Computed values

PET-MAD, by classical dynamics predicts that Mg₂Ru₅Sn₃ (space group C2/m) (element: Mg, temperature: 1200, vacancies: 2) (remark: an upper limit) has a log10 of Mg's tracer diffusion coefficient (or its upper limit) at 1200 K with 2% of its sites empty, in dynamics under a universal potential of -7.98 cm²/s.